DFT results

TaNb₂Cr₄Mo (Pmmm, orthorhombic) / DFT-PBEsol / K_0: 231 GPa
Ru₅Al₃ (Cmmm, orthorhombic) / PET-OMat-S (machine-learned potential) (remark: not the ground state) / K_0: 216 GPa
YGaCO (R3̄m, rhombohedral) / DFT (r2SCAN) / K_0: 158 GPa
GaAs (P6₃/mmc, hexagonal), constrained to the AlAs lattice / MACE-MPA-0 (machine-learned potential) / K_0: 100 GPa [expt.: unstrained GaAs (F-43m): bulk modulus = 74.66 GPa (298 K, isothermal)]